DFT results

rev-vdW-DF2 run on In3GaS4 (space group Cm), -1% biaxial strain in the (100) plane finished: hole mass (harmonic mean over directions) = 0.277 m_e, energy relative to the unstrained cell = 1.637 meV/atom, mean in-plane stress, positive in tension = -0.969 GPa
DFT-LDA run on KRbCd2Sb2Cl12 (space group C2) (remark: doubtful) finished: hole mass (harmonic mean over directions) = 7.157 m_e